{"compound": "LaY4LuO9", "space_group": "No. 8", "method": "TASK", "calculated band gap [eV]": 5.28}
{"compound": "C2H5SbO2", "space_group": "No. 1", "system": "at 4 GPa", "method": "HSE06+D3(BJ)", "calculated band gap [eV]": 4.51}